DFT results

crystal, symmetry, theory, bulk modulus B [GPa]
TiHfIr2, P4/mmm, SevenNet-l3i5 (machine-learned potential), 182
ScSb3Se4Te2, No. 6, PET-OMat-S+D3(BJ) (machine-learned potential), 37
Al2CuPt2Zr3Mg, No. 38, DFT-PBEsol, 142
ordered Ge0.5SiSn0.5C, No. 156, DFT-PBEsol, 119